Calculated properties

Q: What does r²SCAN give for Li<sub>5</sub>Sc<sub>6</sub>Cu<sub>6</sub>BeGa<sub>4</sub>Al in P1?
A: The D<sub>calc</sub> is 4.82 g/cm3, the energy above the lowest-energy combination of other phases is 33 meV/atom, the cohesive energy (E<sub>coh</sub>) is 3.60 eV atom⁻¹ and the DOS at the Fermi level is 0.27 per eV per atom.